Simulation summary

Compound & Case & Theory & Result \\
\hline
TaF$_5$···HCOOH precursor complex on the gas-phase protolysis pathway to Ta(HCOO)F$_4$ + HF & calculated as a singlet & ωB97X-D3(BJ) & Ta-F distance (bond that the reaction breaks) 1.95 Å; Ta-F Mayer bond order (bond that the reaction breaks) 0.78; H-O distance (bond that the reaction breaks) 1.00 Å; H-O Mayer bond order (bond that the reaction breaks) 0.88; Ta-O distance (bond that the reaction forms) 2.20 Å; Ta-O Mayer bond order (bond that the reaction forms) 0.41 \\
gaseous TaF⁻ & quartet, anion of: tantalum monofluoride & ωB97X-D3(BJ) & Ta-F distance 1.929 Å \\
activated complex through which TaF$_5$ and SiH$_2$Cl$_2$ exchange ligands in the gas phase to form TaHF$_4$ and SiHCl$_2$F & via the spin-singlet route & ωB97X-D3(BJ) & Ta-F distance (breaking bond) 2.10 Å; Ta-F Mayer bond order (breaking bond) 0.44; Si-H distance (breaking bond) 1.66 Å; Si-H Mayer bond order (breaking bond) 0.50; Ta-H distance (forming bond) 1.90 Å; Ta-H Mayer bond order (forming bond) 0.45 \\